Crystal; Symmetry; Case; Method; Remark; Result
amorphous oxide of Ga and Zn in the atomic ratio 2:1; -; "O atom (neighbours Ga at 1.85 Å (which has 4 O), Ga at 1.92 Å (4 O), Ga at 1.96 Å (5 O); 2.21 Å from the defect) at an O vacancy (charge +2; the missing O was bonded to 3 Ga; nearest metals Ga at 2.0 Å, Ga at 2.2 Å, Ga at 2.4 Å, Zn at 3.1 Å and Ga at 3.1 Å), 1 eV broadening, energies calibrated against the measured ZnO peak"; r2SCAN with a full core hole; "such values missed their lab check; a learned potential made the glass"; "onset of the O K-edge absorption (where the cross-section reaches 0.25 Mb) 532.95 eV; centroid of the O K-edge absorption (over 528 to 548 eV) 538.80 eV; peak energy of the O K-edge absorption (1st of 3 peaks) 534.3 eV; peak energy of the O K-edge absorption (2nd of 3 peaks) 539.7 eV; peak energy of the O K-edge absorption (3rd of 3 peaks) 543.0 eV"
surface reaction CH3CH2O_ads → CH3CHO_ads + H_ads on single-crystal Pt(111); -; -; r2SCAN+rVV10//rev-vdW-DF2; not checked against measurements; reaction energy (each species adsorbed separately) -0.46 eV
supported Cu_3 cluster on θ-TaN(0001) terminated by a complete NH layer at the next N positions; -; lowest-energy isomer identified, without surface reaction; PBEsol; "the same calculation in r2SCAN+rVV10 missed its lab check; rests on an intact structure that is metastable against reacting with the surface; an idealized termination"; energy to detach one atom as an isolated adatom 0.92 eV
amorphous oxide of In and Zn in the atomic ratio 5:1; -; O atom (bonded to 4 In at 2.08 to 2.59 Å), defect-free quenched configuration #5; r²SCAN; "such values missed their lab check; a learned potential made the glass"; "quadrupole coupling C_Q of ¹⁷O 1.86 MHz; field-gradient asymmetry η 0.56"
ZB ZnS(110) at a coverage of 1 H2S per top-layer Zn (2/3 as H2S*, 1/3 as SH* + H*); -; "band of the S-H stretch of weakly hydrogen-bonded SH2 bonded to Zn (the 4th highest in wavenumber of 4 such; one mode per cell), lateral cell size 1.2 nm²"; PBEsol; -; mean length of the stretching bonds 1.393 Å
near-interfacial O_i defect in an a-SiO2/a-InGaZnO4 stack; -; z = 3.7 Å into a-InGaZnO4 (z = 0 at interface 1), nearest bonded atoms 1 O at q = +2, 2 Ga and 1 In at q = -2; TASK; "one site in one model; includes a wider rearrangement of the stack; the defect moves or rebonds away from this site; not converged with the cell's size; its depth differs with its charge; the same calculation in HSE06 missed its lab check"; "effective correlation energy U (charge +1) -1.56 eV; effective correlation energy U (charge -1) -0.29 eV"
otherwise hydrogen-covered silicon (110) face; -; band of the Si-H stretch of SiH bonded to three Si (2 modes per cell) beside the reacting site before the step SiH2Cl2(g) → SiHCl2* + H* (at two bonded surface atoms (bare Si and bare Si)), lateral cell size 1.3 nm²; r2SCAN+rVV10; -; "harmonic wavenumber (intensity-weighted mean) 2138 cm-1; anharmonic wavenumber (Morse estimate) 2058 cm-1; harmonic wavenumber with D in place of H 1537 cm-1"
polar o-HfO2 with 3.12% of the cations replaced by Be and 1.56% of the O sites left vacant as compensation; -; epitaxially strained to the (111) plane of the polar phase at 0% biaxial strain, in its own lowest-energy orientation, single Hf31BeO63 SQS; r2SCAN+rVV10; not checked against measurements; calculated band gap (counting any defect levels) 4.21 eV
P-site-doped BP (F-43m) with 6.7×10²⁰ Si atoms per cm³ (1.56% of that sublattice); -; non-SOC calculation, ordered array of neutral impurities, host at its undoped r2SCAN lattice constants; LAK on r2SCAN geometries; not checked against measurements; number of free holes per dopant 1
amorphous In-Ga-Zn oxide (In:Ga:Zn = 2:1:3); -; O atom (bonded to 1 In, 1 Ga and 2 Zn at 1.95 to 2.26 Å), defect-free, quenched sample 5; r²SCAN; "such values missed their lab check; a learned potential made the glass"; "quadrupole coupling C_Q of ¹⁷O 2.40 MHz; field-gradient asymmetry η 0.79"
bilayer of H-MoSTe (S-Mo-Te from the bottom) on H-MoSTe (Te-Mo-S from the bottom) in AbA CbC stacking; -; stacking written from the bottom layer up, anion sites capitalized; rev-vdW-DF2; not checked against measurements; "interlayer shear mode of rigid layers 19.9 cm-1; interlayer breathing mode of rigid layers 29.4 cm-1"
Cl loss from WO2Cl2* to give WO2Cl* and Cl* on the Si-terminated (112) facet of tetragonal-phase WSi2 already carrying 12.9 O adatoms per nm²; -; simulation cell of 1.24 nm² in the surface plane; harmonic transition-state theory on RPBE//rev-vdW-DF2; "the surface itself rearranges; the layer rearranges into a higher form than its reference, and a lower one may exist; may include a further rebuilding of the surface"; log10 of the backward rate constant in s⁻¹ (300 °C, per site at unit coverages) -1.3
bare W(110); -; Sn atom (bonded to 4 W of the surface) of reacted SnCl4 (split into Sn (on W) and 4 × Cl (on W)), coverage 0.88 per nm²; PBEsol ΔSCF on r2SCAN+rVV10 geometries; "not checked against measurements; other products may be lower"; core-level Sn 3d5/2 binding-energy shift (relative to Sn bonded to 4 Cl in gaseous SnCl4, after adding the adsorbate-free surface's work function) -5.67 eV
a-InGaZnO4 functionalized with OH at 6.9 groups/nm²; -; "surface O atom (bonded to Zn and Ga, and to Sn of the adsorbate; 0.5 Å below the adsorbate-free surface's top heavy atom) beside the adsorbed product of the step O-SnMe(NMe2)2* + H2O → O-SnMe(NMe2)(OH)* + HNMe2 (earlier: SnMe(NMe2)3 binds at O-H and loses NMe2 as HNMe2), adsorption density 0.86 nm⁻²"; r2SCAN+rVV10; "one small patch, and a learned potential made the glass; the surface is metastable, as it has a lower form; the product may have lower forms"; "bond length O-Zn 1.90 Å; bond length O-Ga 1.96 Å; bond length O-Sn (to the adsorbate) 2.06 Å"
bare Ir(111); -; "band of the antisymmetric deformation of CH3 bonded to N (mixed with the umbrella of CH3 bonded to N; the lower in wavenumber of 2 such; one mode per cell) at the reacting site after the step Hf(NMe2)4 → Hf(NMe2)3* + NMe2*, 1.0 nm² cell"; PBEsol; "not checked against measurements; the product may have lower forms"; infrared intensity (per cell, field normal to the surface) 0.0 km/mol
α-AlF3(01-12) with one added AlF3 unit; -; ligand transfer F* + NbCl5 → Cl* + NbFCl4, which hands Cl to the added Al atom (originally bonded to 5 F), 1.92 nm² cell; rev-vdW-DF2//r2SCAN+rVV10; not checked against measurements; "energy of the most strongly bound state found (relative to the separated reactants) -1.51 eV; reaction energy (from the most strongly bound state found to the separated products) 1.60 eV"
first intermediate in the aqueous cleavage of the Si-O bond of Si(OH)3-OSi(CH3)3 (a cluster model of a silylated oxide or low-k film) by H3PO4; -; "3 further explicit waters, etchant at 1 mol/L, associative path; at this point: adduct"; ωB97M-V/SMD//B3LYP-D4; -; "Si-O Wiberg bond order (bond to the leaving group) 0.71; intrinsic atomic orbital charge on the central Si 1.88 e; intrinsic atomic orbital charge on the leaving O -1.01 e"
reaction Ru(Me-amd)2(CO)2(g) + Al(CH3)3(g) → RuAl(s) + 7/2 C2H4(g) + 4 HCN(g) + 2 CO(g) + 9/2 H2(g); -; Me-amd: N,N'-dimethylacetamidinate; ωB97M(2) with measured sublimation enthalpies and rev-vdW-DF2's formation energy of the solid; the same calculation in ωB97M-V missed its lab check; reaction enthalpy at 298 K 7.86 eV
6-layer stack of BN in Ab Ca Ab Bc Ab Bc stacking; -; stacking written from the bottom layer up, anion sites capitalized; LDA; not checked against measurements; "lattice constant (fixed at the lone layer's) 2.489 Å; electrostatic potential step (vacuum above minus below) 147.4 mV; out-of-plane 2D polarization (positive upward) 1.305 pC/m"
GaAs; -; Te_As, lowest-energy configuration for each charge state; HSE06; -; isotropic principal value of the elastic dipole (positive if it expands the crystal) (charge +1, Fermi level at the valence band top) 6.2 eV
amorphous oxide of Ga and Zn in the atomic ratio 1:1; -; "O atom (of a hydroxyl; neighbours Zn at 1.92 Å (which has 4 O), Zn at 2.11 Å (4 O), Zn at 2.21 Å (4 O); H at 0.976 Å; 0.98 Å from the defect) at interstitial H (charge +1; as a hydroxyl; nearest metals Zn at 2.4 Å, Zn at 2.4 Å, Zn at 2.4 Å, Zn at 2.7 Å and Ga at 2.7 Å), 1 eV broadening, energies calibrated against the measured ZnO peak"; r2SCAN with half a core hole; "not checked against measurements; a learned potential made the glass"; "peak cross-section of the O K-edge absorption (1st of 2 peaks) 1.20 Mb; peak cross-section of the O K-edge absorption (2nd of 2 peaks) 1.19 Mb"
HfSiO4; I41/amd; P on Si's site next to P on Si's site, charge +1, spin 1/2, about C1 symmetry, nucleus: Si with 4 O at 1.62 to 1.63 Å, 5.51 Å from the atom with the most spin; PBEsol on HSE06 geometries; this charge is never the stable one; net spin on the atom (in its Voronoi cell) 0.001 electrons
(Sr, Mo) co-doped monoclinic HfO2 (P21/c) with 6.25% Sr and 6.25% Mo on the cation sites; -; zero stress, one Hf28Sr2Mo2O64 special quasirandom structure (SQS); LDA; not checked against measurements; "shortest edge of the pseudocubic cell 5.073 Å; middle edge of the pseudocubic cell 5.170 Å; longest edge of the pseudocubic cell 5.218 Å"
monoclinic ZrO2; -; nearest-neighbor Mg_Zr–V_O pair, charge -1, spin 1/2, on the O site with 3 Zr at a mean 2.09 Å, about C1 symmetry, nucleus: O with 2 Zr at 2.00 to 2.03 Å and 1 Mg at 2.13 Å, 3.62 Å from the atom with the most spin; r2SCAN on HSE06 geometries; -; "quadrupole coupling eQVzz/h of ¹⁷O 0.99 MHz; net spin on the atom (in its Voronoi cell) 0.028 electrons"